Computed values

Compound  Space group  Theory  Mean atomic volume [Å3/atom]
NbTaNa2O6  No. 148  SevenNet-l3i5 (machine-learned potential)  12